Calculated properties

[rev-vdW-DF2//r²SCAN+rVV10] Si(111) with top-site H termination (one H per top Si atom) and 5.2 Cl per nm² substituted for H, removal of one surface atom as SiCl(g), simulation cell with a 1.15 nm² cross-section parallel to the surface (remark: not checked against measurements; an upper bound): energy required for removal at the least strongly held site found, any ligands being taken from the surface = 5.73 eV
[ωB97M-V//r²SCAN+rVV10] bare wurtzite ZnO(10-10), ligand transfer O* + Htfac → O-H* + tfac* (tfac = trifluoroacetylacetonate), which hands tfac to a top Zn atom (originally bonded to 3 O), 1.34 nm² cell (remark: not checked against measurements; a higher saddle may lie on the way; a lower path may exist; the saddle covers only a later part of the step; the saddle may be that of another motion): ΔE‡ relative to the initial state = 0.09 eV, transition state energy with respect to the separated reactants = -1.92 eV, overall barrier (largest rise from any state to a later one) = 0.09 eV
[B2GP-PLYP-D3(BJ)//ωB97X-D3(BJ)] dissociative electron ionisation of an isolated FeBr₂(CO)₄ molecule into FeBr(CO)₄⁺, atomic bromine and 2 outgoing electrons (remark: not checked against measurements; a ground state's spin is unsure): thermodynamic threshold (T = 0 K) = 10.21 eV
[PBEsol] Co (P63/mmc), free-standing 0.85 nm diameter [0001] nanowire, 22 atoms per repeat: average relaxation-induced bond strain with respect to the ideal as-cut geometry = -1.6 %, max. NW cross-sectional width (nucleus to nucleus) = 7.3 Å
[B2GP-PLYP-D3(BJ)//ωB97X-D3(BJ)] gaseous allyl, name: allyl radical (remark: not checked against measurements): vertical ionisation energy (VIE) = 7.96 eV, vertical electron affinity EA_v = 0.33 eV, E(neutral) − E(anion) at the anion's equilibrium geometry = 0.46 eV
[RPBE//rev-vdW-DF2] *CH₂C(O)O → *CH₂CO + *O over Pt(111): reaction barrier measured from the adsorbed reactant = 0.96 eV
[r2SCAN] m-hafnium oxide, Sn–N complex (Sn_Hf–Nᵢ), in the q = +3 charge state: Bader charge on a single O atom at 3.3 Å from the defect centre = -1.33 e, Bader charge on a single Hf atom at 3.3 Å from the defect centre = 2.67 e, Bader charge on a single O atom at 3.4 Å from the defect centre = -1.32 e, Bader charge on a single Hf atom at 3.5 Å from the defect centre = 2.67 e, 2-atom average of the Hf net atomic charge (Bader) at 3.6 Å from the defect center = 2.65 e, Bader charge on a single O atom at 3.7 Å from the defect centre = -1.28 e
[rev-vdW-DF2//r²SCAN+rVV10] bare TiN(100), reaction Ru(PhEt)(Et-chd) → Ru(PhEt)* + Et-chd* (Ru(PhEt)(Et-chd) = (1-ethyl-1,4-cyclohexadiene)(ethylbenzene)ruthenium) at a full inhibitor layer of trimethoxy(propyl)silane (bound by Si(nPr)(OMe)3 → SiC5H13O2* + CH3O*; 1.7 per nm²), less one molecule per cell,, 1.78 nm² cell (remark: not checked against measurements; from a constrained structure, not a true saddle; the top may be a constrained point on the way into the layer): ETS relative to the separated reactants = 0.26 eV, ETS(inhibited) − ETS(uninhibited), each at its best site = -0.13 eV
[transition-state theory on HSE06-D3(BJ)//r²SCAN+rVV10] amorphous SiO2 with 4.1 OH per nm², reaction C2H5O* + H2 → EtOH + H* at a full inhibitor layer of ethanol (bound by EtOH + OH* → C2H5O* + H2O; 3.4 per nm²), 1.45 nm² cell, gas at 10 Pa (remark: r2SCAN+rVV10 missed its lab check on layers' densities and losses; one patch of a glass that a learned potential made; the slab has a lower form): Ea,des of the gaseous product at 250 °C (Arrhenius) = 0.34 eV, log10 of the desorption rate constant of the gaseous product in s⁻¹ at 250 °C = 12.7
[HSE06 on r²SCAN geometries] amorphous indium-gallium oxide (2:1 In:Ga), O atom (bonded to 2 In and 2 Ga; 3.85 Å from the defect) at interstitial H (charge -1; as H on metal; nearest metals In at 1.8 Å, In at 2.2 Å, Ga at 2.3 Å, In at 2.6 Å and Ga at 3.5 Å) (remark: such values missed their lab check; a learned potential made the glass; usually not the lowest form at this charge): ¹⁷O quadrupole coupling C_Q (eQV_zz/h) = -3.18 MHz
[HISS] an O vacancy near the interface of amorphous HfO2 on monolayer WSe2, 1.5 Å into the amorphous HfO2 from interface 2, at a site bonded to 3 Hf, Fermi level at the VBM of monolayer WSe2, against O2 molecules (remark: one site in one model; a nearby site is lower; a lower state of another sort isn't counted; a lower structure may be missing; not checked against measurements): formation energy of the defect with charge q = +2 = 2.90 eV
[r²SCAN ΔSCF on r²SCAN+rVV10 geometries] AlN(0001) with 75% NH₂ and 25% NH₃ on the top-layer Al sites, surface N atom (bonded to 3 H and Al; donating an H bond to F, donating 2 H bonds to N; level with the adsorbate-free surface's top heavy atom) beside reacted XeF2 (split into Xe (with no bond to the surface), F (with no bond to the surface) and F (on Al)), θ = 1.00 nm⁻² (remark: its lab check passed, but had no case like this; the slab has an unscreened polarization field; the slab's own field lowers the top's lines by roughly 0.55 eV against the substrate's; other products may be lower): N 1s binding energy (referenced to the vacuum level of the adsorbate-free surface, calibrated to one measured line) = 404.08 eV, N 1s chemical shift referenced to the substrate's own N 1s line = 3.37 eV, N 1s initial-state shift vs. the substrate line = 2.04 eV
[r²SCAN+rVV10 with PBEsol's Born charges and ε∞] perovskite-structured LaAlO₃, stress-free, space group Imma, pseudocubic axes a ≤ b ≤ c, single domain at 0 K and fixed strain (remark: its symmetry isn't settled): static dielectric constant along a = 26.0, static relative permittivity along the b axis = 26.4, static εr along c = 26.4
[LC-ωPBE-D3(BJ)/SMD//B3LYP-D4] wet-chemical oxidation of silicon by an aqueous HF/H₂O₂ mixture as modeled at the Si-Si bond of the Si(SiH₃)₂(OH)-SiH₃ cluster, 3 more explicit waters, c(etchant) = 1 mol/L, etchant preassembled, oxidation in one step (remark: this method missed its lab check): ΔGRC relative to isolated reactants (T = 25 °C) = 19.5 kJ mol⁻¹, Gibbs energy of the transition state relative to the separated reactants (2 Si-O bonds form, Si-Si breaks, O-O breaks and 3 H transfers, 25 °C) = 122.5 kJ/mol, Gibbs free energy change from the separated reactants to the product complex at 25 °C = -496.8 kJ mol⁻¹
[r²SCAN-D4//ωB97X-D3(BJ)] gas-phase dissociation ZnMe(NEt2) → ZnMe + NEt2 (remark: not checked against measurements): bond dissociation energy D_0 = 2.88 eV
[a collision-limit estimate on ωB97M(2)//PBE0-D3(BJ)] gas-phase reaction [CoCl2]2 → 2 CoCl2 (remark: not checked against measurements; a ground state's spin is unsure): log10 of an upper bound on the high-pressure rate constant in s⁻¹ at 200 °C = 3.3, log10 of an upper bound on the high-pressure rate constant in s⁻¹ at 300 °C = 5.7, log10 of an upper bound on the high-pressure rate constant in s⁻¹ at 400 °C = 7.5